DFT results

orthorhombic LaZrNO2 (No. 24)
functional: SCAN
remark: doubtful: it includes the strain energy of another functional's geometry
formation energy: -3.2 eV/atom

trigonal BAl2N3 (No. 156)
functional: MACE-MPA-0 (machine-learned potential)
formation energy: -1.1 eV/atom

orthorhombic AgAuO (No. 67)
functional: PBEsol
formation energy: 0.0 eV/atom

orthorhombic MnSnH3 (No. 63)
functional: WC
remark: doubtful: it includes the strain energy of another functional's geometry
formation energy: 0.2 eV/atom

monoclinic TiTaNbO6 (No. 12)
functional: LDA
remark: doubtful: it includes the strain energy of another functional's geometry
formation energy: -3.1 eV/atom

orthorhombic KGe3P3 (No. 26)
functional: LDA
formation energy: -0.2 eV/atom

trigonal W3PtS2Se6 (No. 156)
functional: PBE
remark: doubtful: it includes the strain energy of another functional's geometry
formation energy: -0.4 eV/atom

rhombohedral LaScAl2N4 (No. 166)
functional: revPBE
remark: doubtful: it includes the strain energy of another functional's geometry
formation energy: -1.1 eV/atom

trigonal YGa2N3 (No. 164)
functional: r2SCAN+rVV10
formation energy: -0.7 eV/atom

monoclinic Ru3IrO8 (No. 10)
functional: PBE
formation energy: -1.0 eV/atom

rhombohedral ordered In0.4Ga0.6P (No. 160)
functional: PBEsol
formation energy: -0.3 eV/atom

tetragonal AgIn2N (No. 123)
functional: PBEsol
formation energy: 0.7 eV/atom

monoclinic InGaAlN3 (No. 9)
functional: PET-OMAD-S (machine-learned potential)
formation energy: -0.7 eV/atom

tetragonal K2ReF4Cl2 (No. 123)
functional: PBE
formation energy: -1.6 eV/atom

monoclinic AgInSSe (No. 9)
functional: PBE
remark: doubtful: it includes the strain energy of another functional's geometry
formation energy: -0.4 eV/atom

trigonal Ga4Te2SeS (No. 156)
functional: vdW-DF-C09
formation energy: -0.5 eV/atom

tetragonal Cr3NaN (No. 115)
functional: PBE
formation energy: 0.3 eV/atom

cubic YZrFe4 (No. 216)
functional: LDA
remark: doubtful: it includes the strain energy of another functional's geometry
formation energy: -0.2 eV/atom

cubic perovskite barium ruthenate
functional: r2SCAN
formation energy: -2.0 eV/atom

LaC6 (Pm-3m)
functional: PET-MAD-S 1.6 (machine-learned potential)
formation energy: 1.6 eV/atom

CrFeCoNi (Pmm2)
functional: r2SCAN
remark: doubtful: it includes the strain energy of another functional's geometry
formation energy: 0.2 eV/atom

NbSiC2 (P3m1)
functional: PBE
remark: doubtful: it includes the strain energy of another functional's geometry
formation energy: 0.0 eV/atom

rhombohedral Ta5W3C8 (No. 166)
functional: r2SCAN
formation energy: -0.4 eV/atom

orthorhombic ordered Hf0.25Zr0.75Si (No. 51)
functional: MACE-MPA-0 (machine-learned potential)
formation energy: -0.5 eV/atom

tetragonal CsSbNb2O7 (No. 123)
functional: MACE-MPA-0 (machine-learned potential)
formation energy: -2.2 eV/atom

tetragonal LiBa2LaTi4O12 (No. 139)
functional: AM05
remark: doubtful: it includes the strain energy of another functional's geometry
formation energy: -3.2 eV/atom

SnPbSSe, two-dimensional crystal
functional: SCAN
remark: doubtful: it includes the strain energy of another functional's geometry
formation energy: -0.4 eV/atom

orthorhombic SrBaZr2O6 (No. 25)
functional: PBE
remark: doubtful: it includes the strain energy of another functional's geometry
formation energy: -3.2 eV/atom

ZnPb3 (Fm-3m)
functional: PBE
formation energy: 0.1 eV/atom

La2PtSnO6 (R-3)
functional: PBEsol
formation energy: -2.2 eV/atom

orthorhombic ZrTaGe2 (No. 47)
functional: PBEsol
remark: doubtful: it includes the strain energy of another functional's geometry
formation energy: -0.4 eV/atom

WBiI (P-6m2)
functional: rev-vdW-DF2
formation energy: 0.6 eV/atom